DFT results

cubic NaBaHgBi (F-43m) (+1.5% biaxial strain in the (111) plane, other dimensions held) was studied in LMBJ, where its me* equals 0.22 m0.